Computed values

## Mg segregant at the Σ3 (111)[1-10] STGB in bcc W, solute at its minimum-energy site, area per solute 0.70 nm²
r²SCAN results
shortest Mg-W distance from the solute: 2.90 Å
Q_Bader(Mg solute): 1.58 e
atomic volume of the Mg solute (Voronoi): 19.5 Å³